DFT results

Task: estimate the r2SCAN result for orthorhombic CrTiBr5 in Immm.
Answer: mean density of states in a window of roughly ±0.2 eV centred on EF 0.466 states/eV per atom and degree of spin polarisation around EF 100 %